Cu$_{6}$Zn$_{3}$Ga (space group P2$_{1}$/m)
functional: r2SCAN meta-GGA
C$_{11}$: 210 GPa
C$_{12}$: 125 GPa
C$_{13}$: 79.4 GPa
C$_{22}$: 175 GPa
C$_{23}$: 116 GPa
C$_{33}$: 222 GPa

Ba$_{6}$AsSe$_{3}$S$_{2}$ (space group C2/m)
functional: r2SCAN+rVV10
C$_{11}$: 69.3 GPa
C$_{12}$: 22.5 GPa
C$_{13}$: 30.4 GPa
C$_{22}$: 69.9 GPa
C$_{23}$: 30.0 GPa
C$_{33}$: 60.5 GPa

MnZnSb (space group P21/m)
functional: r2SCAN meta-GGA
C$_{46}$: 1.6 GPa

C4H6MnO5 (space group Pna21)
functional: r2SCAN+U+rVV10
C$_{44}$: 27.3 GPa
C$_{55}$: 9.6 GPa
C$_{66}$: 16.1 GPa

MoCr$_{2}$Si$_{6}$ (space group C222)
functional: r2SCAN meta-GGA
C$_{11}$: 433 GPa
C$_{12}$: 75.2 GPa
C$_{13}$: 114 GPa
C$_{22}$: 444 GPa
C$_{23}$: 118 GPa
C$_{33}$: 449 GPa

La6BiTe5 (space group C2/m)
functional: r2SCAN+rVV10
C$_{44}$: 50.4 GPa
C$_{55}$: 49.8 GPa
C$_{66}$: 31.1 GPa
C$_{15}$: -26.6 GPa
C$_{25}$: 26.9 GPa
C$_{35}$: -0.1 GPa

Y$_{3}$Pt$_{12}$Al (space group P4/mmm)
functional: r2SCAN meta-GGA
C$_{11}$: 269 GPa
C$_{12}$: 160 GPa
C$_{13}$: 161 GPa
C$_{33}$: 274 GPa
C$_{44}$: 91.6 GPa
C$_{66}$: 84.6 GPa

ScMo2AlC2 (space group P63/mmc)
functional: r2SCAN meta-GGA
C$_{11}$: 288 GPa
C$_{12}$: 174 GPa
C$_{13}$: 148 GPa
C$_{33}$: 338 GPa
C$_{44}$: 145 GPa

Sr$_{2}$N$_{2}$F (space group C2/c)
functional: r2SCAN meta-GGA
C$_{11}$: 78.0 GPa
C$_{12}$: 35.7 GPa
C$_{13}$: 41.6 GPa
C$_{22}$: 81.8 GPa
C$_{23}$: 40.0 GPa
C$_{33}$: 126 GPa

Cu3Te2 (space group P-421m)
functional: r2SCAN meta-GGA
remark: elastically unstable
C$_{11}$: 55.6 GPa
C$_{12}$: 72.3 GPa
C$_{13}$: 63.2 GPa
C$_{33}$: 101 GPa
C$_{44}$: 20.1 GPa
C$_{66}$: 12.3 GPa

Pd$_{4}$Au$_{3}$Zn$_{2}$ (space group C2/m)
functional: r2SCAN meta-GGA
C$_{44}$: 52.9 GPa
C$_{55}$: 29.5 GPa
C$_{66}$: 58.8 GPa
C$_{15}$: 9.7 GPa
C$_{25}$: -0.4 GPa
C$_{35}$: -17.3 GPa

YAu2In2 (space group Pmmn)
functional: r2SCAN meta-GGA
C$_{11}$: 130 GPa
C$_{12}$: 53.9 GPa
C$_{13}$: 63.9 GPa
C$_{22}$: 119 GPa
C$_{23}$: 64.2 GPa
C$_{33}$: 121 GPa